{"formula": "inverse Heusler Fe₂CoAl", "xc": "EAM (force field)", "incompressibility [GPa]": 149}
{"formula": "PtAgBi₂", "sg": "P3̄m1, trigonal", "xc": "DFT-PBEsol", "incompressibility [GPa]": 87}
{"formula": "Cs₂TeCl₄Br₂", "sg": "I4/mmm, tetragonal", "xc": "PET-OMat-S (machine-learned potential)", "incompressibility [GPa]": 8}
{"formula": "GaAl₃AsP₂Bi", "sg": "Cm, monoclinic", "xc": "PET-OMAD-S (machine-learned potential)", "incompressibility [GPa]": 64}
{"formula": "WFePt₂", "sg": "I4/mmm, tetragonal", "xc": "MACE-MPA-0 (machine-learned potential)", "incompressibility [GPa]": 283}
{"formula": "Na₂LiCa₆N₃Se₃", "sg": "C2/m, monoclinic", "xc": "PET-OMAD-S (machine-learned potential)", "incompressibility [GPa]": 56}
{"formula": "calcium wolframate (CaWO₄)", "sg": "I4₁/a, tetragonal", "xc": "DFT-r2SCAN", "incompressibility [GPa]": 85, "measured": "bulk modulus 78 GPa"}
{"formula": "TaNb₇P₈", "sg": "Cmm2, orthorhombic", "xc": "MACE-MPA-0 (machine-learned potential)", "incompressibility [GPa]": 207}
{"formula": "Ti₃MoGa₂", "sg": "Cmmm, orthorhombic", "xc": "PET-OMAD-S (machine-learned potential)", "incompressibility [GPa]": 139}
{"formula": "Si₅C₃", "sg": "I4̄2m, tetragonal", "xc": "DFT-r2SCAN", "incompressibility [GPa]": 173}
{"formula": "Pd₂AgZn", "sg": "P4/mmm, tetragonal", "xc": "DFT-HSE06", "incompressibility [GPa]": 129}
{"formula": "RhZn₈", "sg": "I4/mmm, tetragonal", "xc": "PET-MAD-S 1.6 (machine-learned potential)", "remark": "doubtful: it relaxed to a cell whose proportions differ from the given one's by over 8%", "incompressibility [GPa]": 99}
{"formula": "Ge₈S₃Se₃Te₂", "sg": "Cm, monoclinic", "xc": "rVV10", "incompressibility [GPa]": 26}
{"formula": "Fe₁₂Ir₂AlSn", "sg": "P2/m, monoclinic", "xc": "MACE-MPA-0 (machine-learned potential)", "incompressibility [GPa]": 176}
{"formula": "Sr₂Ca₆Ir", "sg": "Fm3̄m, cubic", "xc": "DFT-PBEsol", "incompressibility [GPa]": 17}
{"formula": "Pt₂Pd₂Ni₅", "sg": "C2/m, monoclinic", "xc": "EAM (force field)", "incompressibility [GPa]": 191}